DFT results

rVV10 predicts that Lu2In2Se5S [Cm] has a mean distance from the Lu site to its 6 nearest neighbours of 2.830 Å.
HSE06 predicts that LuIn4GaN6 [C2/m] has a mean distance from the Lu site to its 6 nearest neighbours of 2.317 Å.
r²SCAN gives Y5LuN6 [C2/m] a mean distance from the Lu site to its 6 nearest neighbours of 2.409 Å.
r²SCAN gives Sc₆Lu₂InS₃ [C2/m] a mean distance from the Lu site to its 6 nearest neighbours of 3.345 Å.